LAK run on ZrO2, (100) film, about 9 Å thick, with Hf for the outermost Zr finished: calculated energy gap = 3.59 eV